First-principles data

Formula; Case; Functional; net charge of the adsorbed species by Bader partitioning [e]; Adsorption-induced vacuum level shift [eV]
Co(CO)3(NO) adsorbed on monolayer MoS2 (freestanding); not dissociated, surface concentration 0.72E14 cm-2; r2SCAN+rVV10; -0.02; -0.01